DFT results

Q: What does PBE0-D3(BJ)//ωB97X-D3(BJ) give for I atom loss from gaseous TaCl4I to form TaCl4 (remark: not checked against measurements; includes a large, rough spin-orbit shift)?
A: The BDE at 0 K is 2.21 eV.

Task: estimate the r2SCAN with HSE06 band edges result for interstitial tungsten in ceria (CeO2) (remark: a lower state may be missing; spin-orbit coupling matters here, and is left out; less sure for a partly filled d or f shell; r2SCAN misplaces the host's 4f levels; a charge may not be stable; the host's gap may be too narrow).
Answer: charge-state transition level (3+/2+) referenced to the VBM 1.91 eV and charge-state transition level (3+/2+) under the CBM 1.72 eV

Q: What does transition-state theory on HSE06-D3(BJ)//r2SCAN+rVV10 give for the reaction O-H* + HfCp2Cl2 → O-Hf(C5H5)Cl2* + CpH (HfCp2Cl2 = dichlorobis(cyclopentadienyl)hafnium) at a full inhibitor layer of bis(dimethylamino)dimethylsilane (bound by SiMe2(NMe2)2 + H* → SiC4H12N* + C2H7N; 2.1 per nm²), less one molecule per cell, on amorphous SiO2 with 4.1 OH per nm² (1.45 nm² cell, gas at 10 Pa) (remark: not checked against measurements; one patch of a glass that a learned potential made; the reference layer relaxed to a lower form; the slab has a lower form; with estimated vibrations)?
A: The log10 k_fwd (k_fwd in s⁻¹, adsorbed reactant) at 250 °C is -2.1.

Q: What does BEEF-vdW on rev-vdW-DF2 geometries give for an ordered monolayer of the thiol C10H5F17S (R-SH → RS* + H*, R = 1H,1H,2H,2H-perfluorodecyl, H* on a surface anion) on (-111) face of bare monoclinic ZrO2 (surface density 2.25 molecules per nm², 1 in each cell) (remark: this kind of calculation missed its lab check; such changes were mostly too negative)?
A: The Φ_coated − Φ_uncoated (step in E_vac at zero band bending) is 0.65 eV.

Q: What does HSE06 (relaxed in HSE06) + transition-state theory with r2SCAN prefactors give for O-vacancy defect in a-In-Ga-Zn-O of metal composition In:Ga:Zn = 1:4:1 (atomic) (174-atom supercell, sample 8) (remark: a learned potential made the glass; not checked against measurements)?
A: The diffusion activation energy of the defect (charge state +2, 100–400 °C) is 1.29 eV and the base-10 logarithm of the diffusivity prefactor D0 in cm²/s in the +2 charge state, 100–400 °C is -1.1.

Q: What does rev-vdW-DF2//PBE0-D3(BJ) give for the gas-phase reaction Ta(CH3O)5 → Ta(CH3O)3(HCHO) + CH3OH (remark: the same calculation in ωB97M-V missed its lab check on main-group barriers; the saddle lies below the separated products)?
A: The ΔH‡_298 (single step) is 171.4 kJ mol⁻¹.

Task: estimate the r2SCAN+rVV10 result for Si-doped monoclinic ZrO2 (P21/c) with 12.5% of cation sites substituted (σ = 0, single SQS configuration, Zr28Si4O64) (remark: the monoclinic phase is strongly distorted; a more distorted form of the stress-free monoclinic phase is lower).
Answer: ECN of Si 4.4, average bond length lav of Si 1.706 Å, ECN of Zr 6.3, average bond length lav of Zr 2.122 Å, ECN of O 2.7 and average bond length lav of O 2.017 Å

Task: estimate the transition-state theory on r2SCAN+rVV10 result for the reaction Hf(NMe2)4 → Hf(NMe2)3* + NMe2* (Hf(NMe2)4 = tetrakis(dimethylamido)hafnium) at a full inhibitor layer of 3-hexyne (bound by hexyne → C6H9* + ½ H2; 3.2 per nm²) on clean (0001) facet of Ru (in-plane cell area 1.57 nm², pressure of the gas 10 Pa) (remark: not checked against measurements; from a constrained structure, not a true saddle; with estimated vibrations).
Answer: log10 of the pre-exponential factor for the reaction from the adsorbed state in s⁻¹ at 250 °C 8.6 and log10 k_fwd (k_fwd in s⁻¹, adsorbed reactant) at 250 °C -22.8

Q: What does HSE06 ΔSCF on r2SCAN geometries give for yttrium incorporated on the silicon sublattice in β-Si3N4 (charge -1, atom: Si with 4 N at 1.65 to 1.74 Å, 3.2 Å from the defect) (remark: such values missed their lab check; the frozen core may make Si's shifts 10 to 20% too large)?
A: The Si 2p BE shift vs. pristine crystal is -0.91 eV.

Q: What does LDA give for Mg-Ti co-doped wurtzite AlN with 8.33% Mg and 8.33% Ti on the cation sites ((0001) film, εxx = εyy = -1%, single SQS cell (Al40Mg4Ti4N48)) (remark: not checked against measurements)?
A: The a lattice parameter is 3.100 Å and the unit-cell edge c is 4.980 Å.

Task: estimate the PBEsol + a Boltzmann-Landauer line model result for a polycrystalline C11b WSi2 interconnect line with no liner (AR = 2 (depth/width), T = 295 K, fully diffuse walls (p = 0), grain size equal to line width) (remark: not checked against measurements; some of the line model's inputs missed their lab checks; the grain boundaries' resistance may depend on the cell; the grain boundaries' resistance may not be converged; another form of a grain boundary would change it).
Answer: normalized line resistance R/L for a 8 nm trench width 21000 Ω/μm, normalized line resistance R/L for a 10 nm trench width 10800 Ω/μm, normalized line resistance R/L for a 15 nm trench width 3300 Ω/μm, normalized line resistance R/L for a 20 nm trench width 1430 Ω/μm and normalized line resistance R/L for a 50 nm trench width 104 Ω/μm

Q: What does r2SCAN on HSE06 geometries give for zirconium incorporated on the hafnium sublattice in monoclinic HfO2 (P2_1/c) (charge -1, spin 1/2, about C1 symmetry, nucleus: Hf with 7 O at 2.05 to 2.25 Å, 3.57 Å from the atom with the most spin)?
A: The site spin magnetisation (Voronoi-cell integration) is 0.014 electrons.

Q: What does r2SCAN-D4 on a saddle from the learned potential OrbMol-v2 give for the silylation channel of the gas-phase NbI5 + Si2H6 reaction leading to Nb(SiH3)I4 + SiH3I (remark: not checked against measurements; DFT didn't confirm this saddle)?
A: The singlet TS electronic energy with respect to the isolated reactants is 104.3 kJ mol⁻¹.

Q: What does r2SCAN+rVV10//rev-vdW-DF2 give for the reaction CH2C(CH)O* → CH2CO* + CH* on Ni(111) (remark: not checked against measurements)?
A: The ΔE_rxn (species adsorbed separately) is 0.01 eV.

Task: estimate the PBE0-D3(BJ) result for gaseous SiBr3N(CH3)2.
Answer: r_min(C–H) 1.090 Å, max. C-H bond length 1.10 Å, distance between bonded C and N atoms 1.45 Å, distance between bonded Si and N atoms 1.69 Å, r_min(Si–Br) 2.200 Å and max. Si-Br bond length 2.22 Å

Task: estimate the r2SCAN+rVV10 result for the reaction PH3(g) → PH2* + H* (dissociative adsorption) at the two atoms of one dimer (bare Si and bare Si) on clean Si(001)-2×1 with a single C atom at the nearest non-bonded equivalent surface site (surface supercell of 2.36 nm²).
Answer: length of the newly formed P-Si bond in the product 2.27 Å and length of the newly formed H-Si bond in the product 1.49 Å

Task: estimate the r2SCAN-D4//ωB97X-D3(BJ) result for the gas-phase dissociation Nb(NtBu)H2 → Nb(NtBu)H + H (remark: not checked against measurements).
Answer: BDE at 0 K 2.92 eV

Task: estimate the r2SCAN-D4//ωB97X-D3(BJ) result for the gas-phase dissociative electron attachment e⁻ + ZnMe(O2CH) → Zn(O2CH)⁻ (rearranged) + CH3 (remark: not checked against measurements).
Answer: reaction threshold energy from thermochemistry at 0 K 1.07 eV

Task: estimate the r2SCAN ΔSCF on HSE06 geometries result for a Si atom (bonded to 4 O at 1.59 to 1.66 Å; 1.5 Å from the defect's centre; 1.0 Å into the amorphous SiO2 from the interface) at an O vacancy (charge +2; 0.2 Å into the monoclinic HfO2 from the interface) in a stack of monoclinic HfO2(001) on amorphous SiO2 (remark: atoms' shifts narrowly missed their lab check; one small model of the interface; includes a wider rearrangement of the stack; atoms move off their sites; the defect has rebonded away from its first site; not converged with the cell's size; the frozen core made Si's shifts 12% too large in test molecules).
Answer: XPS binding-energy shift of Si 2p from the same atom's defect-free value 0.52 eV

Q: What does r2SCAN+rVV10 give for a C atom (in C9H24HfN3; bonded to 3 H and C; 2.9 Å above the adsorbate-free surface's top heavy atom) of the adsorbed product of the step Hf(NEtMe)4 → Hf(NEtMe)3* + NEtMe* on clean α-Al2O3(0001) (surface coverage 0.73 nm⁻²) (remark: the product may have lower forms)?
A: The C–H bond length is 1.09 Å and the bond distance R(C–C) is 1.52 Å.

Q: What does binary-encounter-Bethe (BEB) theory on Hartree-Fock orbitals with an ωB97M-V threshold give for gaseous CoMe (name: methylcobalt) (remark: not checked against measurements; Hartree-Fock's electronic state may differ from DFT's)?
A: The total EI cross section (50 eV) is 6.17 Å², the total EI cross section (70 eV) is 6.40 Å², the total EI cross section (100 eV) is 6.22 Å², the total EI cross section (200 eV) is 5.13 Å², the total EI cross section (500 eV) is 3.22 Å² and the total EI cross section (1000 eV) is 2.03 Å².

Task: estimate the rev-vdW-DF2 result for a (110)-oriented Al2Cu surface (I4/mcm) (outer planes as cut: Cu2/Al/Al2/Al at depths of 0.0/0.8/2.1/3.5 Å, axes: 6.0 × 6.0 × 4.9 Å) (remark: not checked against measurements).
Answer: E_vac − EF 4.7 eV

Q: What does r2SCAN-D4//ωB97X-D3(BJ) give for the gas-phase dissociative ionization e⁻ + TiCpBr3 → TiBr3⁺ + Cp + 2 e⁻ (remark: not checked against measurements)?
A: The reaction threshold energy from thermochemistry at 0 K is 11.60 eV.

Task: estimate the HSE06 result for substitutional defect Ni_S in an unsupported 2H-MoS2 sheet one monolayer thick (remark: may be a broken-symmetry spin state; such sites, shapes and spins missed their lab check).
Answer: net magnetic moment from spin at q = 0 0.0 μB

Q: What does r2SCAN+rVV10 give for a surface W atom (bonded to 10 W, and to S of the adsorbate; 0.1 Å above the adsorbate-free surface's top heavy atom; one of 2 alike) beside intact adsorbed HexSH on uncovered (110) face of tungsten (surface coverage 0.88 nm⁻²) (remark: at best metastable, as a reacted form is lower)?
A: The length of the shortest tungsten–tungsten bond is 2.70 Å, the largest bonded W–W distance is 3.19 Å and the tungsten–sulfur bond distance to the adsorbate is 2.42 Å.

Q: What does r2SCAN+rVV10//rev-vdW-DF2 give for *MoOCl2 → *MoOCl + *Cl on Mo5Si3(110) (Si-terminated) (remark: the same calculation in rev-vdW-DF2 missed its lab check; the barrier may be too low, as DFT didn't follow the whole path; the saddle is mainly another motion than the bond's breaking)?
A: The energy barrier for the surface reaction from the adsorbed initial state is 0.92 eV.

Q: What does a collision-limit estimate on PBE0-D3(BJ) give for the gas-phase reaction PMe2Cl → PMe2 + Cl (remark: not checked against measurements)?
A: The upper bound on log10(k∞/s⁻¹) at 200 °C is -21.8, the upper bound on log10(k∞/s⁻¹) at 300 °C is -15.1 and the upper bound on log10(k∞/s⁻¹) at 400 °C is -10.4.

Q: What does optB88-vdW//rev-vdW-DF2 give for an adlayer of atomic N on Mo(111) (1.2 nm² cell) (remark: the surface itself rearranges)?
A: The average formation energy per adsorbate at a coverage of 20.8 nm⁻², relative to gas-phase N2 is -0.73 eV.

Task: estimate the scalar-relativistic Hartree-Fock result for an isolated neutral Ne–Rh atom pair (state: lowest found, energy reference: free atoms) (remark: not checked against measurements).
Answer: interatomic potential at 1.1 Å 47.80 eV, interatomic potential at 1.2 Å 31.20 eV, interatomic potential at 1.3 Å 20.40 eV, interatomic potential at 1.4 Å 13.43 eV, interatomic potential at 1.5 Å 8.968 eV and interatomic potential at 1.6 Å 6.004 eV

Q: What does HSE06 on r2SCAN geometries give for an O atom (bonded to 4 In; 3.03 Å from the defect) at an O vacancy holding one H (charge +1; as H on metal; the missing O was bonded to 3 In; nearest metals In at 2.1 Å, In at 2.3 Å, In at 2.5 Å, In at 3.1 Å and In at 3.2 Å) in amorphous In-Zn-O with In:Zn = 5:1 (remark: such values missed their lab check; a learned potential made the glass)?
A: The ¹⁷O C_Q is 2.06 MHz.

Q: What does harmonic transition-state theory on RPBE//rev-vdW-DF2 give for the reaction H2* → 2 H* on Cu(111)?
A: The decadic logarithm of the forward rate coefficient in s⁻¹ at 200 °C is 2.7, the decadic logarithm of the forward rate coefficient in s⁻¹ at 300 °C is 3.9, the decadic logarithm of the forward rate coefficient in s⁻¹ at 400 °C is 4.7, the base-10 logarithm of the per-site reverse rate constant in s⁻¹ at 300 °C and unit coverages is 6.0 and the log10 of the fraction of gas-phase collisions with the surface that lead to reaction at 300 °C is -7.8.

Task: estimate the HSE06 result for titanium incorporated on the gallium sublattice in zinc-blende GaAs (N↑ − N↓ equivalent to 0 μB at q = +1 and 1 μB at q = 0) (remark: such values missed their lab check).
Answer: PL FWHM (0 K, electron capture, initial charge +1) 0.13 eV